Q: What does PET-OMat-S (machine-learned potential) give for Au substituting for Mg in MgLaCuGa2 in I-4m2 (1 in 5)?
A: The substitution energy is -0.70 eV.

Task: estimate the DFT-r2SCAN result for S substituting for P in Cr4GeC2P in P-6m2 (1 in 4).
Answer: a-axis length 3.035 Å, c 11.54 Å, average distance from the impurity site to the 6 nearest atoms 2.418 Å and volumetric strain based on volume per atom 1.848 %

Q: What does DFT-PBEsol give for the (110) surface of cobalt monoboride (CoB) in I4₁/amd (6.2 Å film)?
A: The computed energy band gap is 0.00 eV.
In the lab, bulk CoB (Pnma) shows a band gap of 0 eV (a metal, no gap).

Q: What does DFT-PBEsol give for the (11-20) surface of Ga2AlBAs4 in R3m (9.6 Å film)?
A: The electron affinity (EA) is 4.43 eV.

Q: What does BEEF-vdW give for WSnTe4 in P1?
A: The density of states N(E) averaged over approximately E_F ± 0.4 eV is 0.602 states/eV per atom.

Q: What does DFT-PBEsol give for a thin film exposing the (10-10) face of Ag₆CaSr₂ (about 7 Å thick ({11-20} on the underlying hexagonal axes), with Au for the outermost Ag)?
A: The density of states N(E) averaged over approximately E_F ± 0.2 eV is 0.310 states/eV per atom.

Task: estimate the DFT-PBEsol result for Pt₄Sc₅Sn in P4/mmm.
Answer: density of states N(E) averaged over approximately E_F ± 0.4 eV 0.677 states/eV per atom

Q: What does DFT-PBEsol give for the point defect Fe_Pd in BPd₄Pt₂ in Fddd (1 in 16)?
A: The substitution energy is 0.11 eV.